## Li₃H₃As₂ in Pm, #6
r²SCAN+D4 results
remark: without LO-TO splitting
ω_max(Γ): 2142 cm^-1

## GaCu₆Hf in P4/mmm, #123
GGA-PBEsol results
remark: without LO-TO splitting
ω_max(Γ): 217 cm^-1

## Ni₄Ru₃Co in P4/mmm, #123, using the CoPt₃Ni₄ cell parameters
GGA-PBEsol results
remark: without LO-TO splitting
ω_max(Γ): 228 cm^-1

## Mo₃TiCN₃ in Pm-3m, #221
HSE results
remark: without LO-TO splitting
ω_max(Γ): 536 cm^-1